Simulation summary

| formula | symmetry | system | theory | mean-field Néel temperature T_N from disordered spin configurations [K] |
|---|---|---|---|---|
| tetragonal KCr2OF5 | P4/mmm, #123 | transition: Néel | r2SCAN disordered spins, mean field | 564 |